Simulation summary

When an O atom (bonded to 1 Ga and 2 Zn at 1.83 to 1.96 Å) in amorphous Ga-Zn oxide (Ga:Zn = 1:5) (defect-free, quenched sample 5) is calculated with LAK on r²SCAN geometries (remark: such values missed their lab check; a learned potential made the glass), the C_Q(¹⁷O) is 4.40 MHz. When GaAs:Sc (F-43m, [Sc] = 1.4×10²¹ cm⁻³, 6.25% of the Ga sublattice) (r2SCAN cell size and shape kept as before doping, periodically spaced neutral dopants, local point group -43m) is calculated with r2SCAN (remark: not checked against measurements), the average Sc nearest-neighbor distance is 2.588 Å, the Sc off-centering distance is 0.00 Å and the mean undoped-host bond length at the substitution site is 2.454 Å. We ran HSE06 on Pt on the Ti site ($\mathrm{Pt_{Ti}}$) in rutile titanium dioxide (P4$_2$/mnm) (μ$_{tot}$(q = -1) = 1 μB, μ$_{tot}$(q = -2) = 0 μB) (remark: the spin is unsure; depends on the cell's size; the host also self-traps holes; such energies were too low in their lab check) and found that its E$_{em}$ for hole capture at q = -2 (vertical, if radiative) is 2.67 eV. We ran RPBE ΔSCF on r²SCAN+rVV10 geometries on an O atom (bonded to H and C) of intact adsorbed HCOOH on clean Cu(100) (surface coverage 0.99 nm⁻²) (remark: not checked against measurements) and found that its O 1s BE shift (adsorbate-free surface WF added, ref. O bound to H and C in HCOOH gas) is -2.62 eV. When an O atom (bonded to 1 In, 1 Ga and 1 Zn at 1.89 to 2.09 Å) in a-InGaZnO (In:Ga:Zn = 2:3:1) (quenched, defect-free, sample ID 7) is calculated with LAK on r²SCAN geometries (remark: such values missed their lab check; a learned potential made the glass), the C_Q(¹⁷O) is -3.66 MHz. We ran DD-r²SCAN on the H interstitial paired with Ga on the Si site ($\mathrm{H_{i}}$–$\mathrm{Ga_{Si}}$) in 4H-silicon carbide (energetically preferred configuration in each charge state) (remark: not checked against measurements) and found that its P$_{min}$ (q = 0), lowest principal value of the elastic dipole tensor P$_{ij}$ (P > 0 for expansion) is 6.9 eV, its intermediate eigenvalue of the elastic dipole tensor in charge state 0 (positive for lattice expansion) is 11.3 eV and its largest eigenvalue of the defect force-dipole tensor at charge 0 (positive when the defect expands the lattice) is 14.5 eV. When the Ni interstitial paired with a substitutional S impurity ($\mathrm{Ni_{i}}$–$\mathrm{S_{Si}}$) in diamond cubic silicon (charge +1, spin 1/2, about C1 symmetry, nucleus: Si with 1 Ni at 2.28 Å and 3 Si at 2.31 to 2.34 Å, 2.28 Å from the atom with the most spin) is calculated with r²SCAN on HSE06 geometries, the Voronoi spin population of the atom is 0.171 electrons. When a substitutional Bi impurity ($\mathrm{Bi_{Rh}}$) in Rh (rhodium) (Fm-3m) is calculated with RPBE on r²SCAN geometries (remark: not checked against measurements), the solution energy of Bi relative to bulk Bi is 0.90 eV. We ran RPBE on a single Nb atom adsorbed at an A-type, square-microfaceted step of Ni(111) (remark: the same calculation in r2SCAN+rVV10 missed its lab check on metal adatoms; one such structure, met by chance) and found that its E$_{ads}$ (free-atom reference) after it has entered or rearranged the surface is -6.416 eV. When gaseous AlMe(OMe)2 (name: dimethoxo(methyl)aluminium) is calculated with binary-encounter-Bethe (BEB) theory on G0W0 levels//ωB97X-D3(BJ) (remark: this method missed its lab check), the maximum total electron-impact ionization cross section is 15.6 Å². We ran harmonic transition-state theory on RPBE//rev-vdW-DF2 on the reaction SiBrCl3* → SiBrCl2* + Cl* on Si-terminated ZrSi2(021) (axes c < a < b) (remark: DFT didn't follow the whole path) and found that its log10(k$_{rev}$/s⁻¹) at 300 °C, per site at unit coverages is -2.8 and its reactive sticking coefficient at 300 °C (log10) is -12.2. When the reaction Ga* + F* + CH3OH(g) → Ga(OCH3)* + HF(g) at the added Ga atom (originally bonded to 6 F) on GaF3(01-12) with one added GaF3 unit (2.01 nm² cell) is calculated with ωB97M-V//r²SCAN+rVV10 (remark: not checked against measurements; a state may be metastable), the ligand uptake energy (negative = exothermic) is -0.45 eV. When the Zn vacancy paired with Ga on the Zn site ($\mathrm{V_{Zn}}$–$\mathrm{Ga_{Zn}}$) in wurtzite zinc oxide (μ$_{tot}$(q = 0) = 1 μB, μ$_{tot}$(q = -1) = 0 μB) is calculated with r2SCAN (remark: such energies were too low in their lab check), the vertical emission energy for radiative electron capture at charge state 0 is 0.70 eV, the Franck-Condon photoionization energy for electron release from charge -1 is 1.24 eV and the vertical photoionisation energy for hole release from charge state 0 is 0.56 eV. We ran HSE06 on r²SCAN geometries on a Zn atom (bonded to 4 O; 3.69 Å from the defect) at an O vacancy (charge +2; the missing O was bonded to 1 In and 2 Ga; nearest metals Ga at 1.9 Å, Ga at 2.1 Å, In at 2.1 Å, In at 3.3 Å and Ga at 3.5 Å) in a-InGaZnO (In:Ga:Zn = 3:2:1) (remark: such values missed their lab check; a learned potential made the glass; includes a lasting rearrangement of the glass) and found that its QCC C_Q for Zn-67 is 28.6 MHz. When Zr(OH)$_4$(H$_2$O)$_2$ + C$_4$H$_7$NO$_4$ = Zr(C$_4$H$_5$NO$_4$)(OH)$_2$(H$_2$O)$_2$ + 2 H$_2$O (aqueous) (ligand, in any protonation state: iminodiacetate) is calculated with PBE0-D3(BJ)/SMD//B3LYP-D4 with 12 explicit outer waters (remark: not checked against measurements, and ωB97M-V/SMD's mean absolute error on binding constants is 2.5 log units), the base-10 logarithm of the equilibrium constant at 25 °C is 10.6. We ran r²SCAN+rVV10 on the etch step CH3Cl(g) → CH3 (on 1 O) + Cl (on 3 Y) (CH3Cl breaking its C-Cl bond) on bare bixbyite Y2O3(111) (1.94 nm² cell) and found that its scissile Cl–C bond length in the transition structure is 2.55 Å and its lower limit on the imaginary-mode frequency ν$_i$ at the saddle point is 470 1/cm.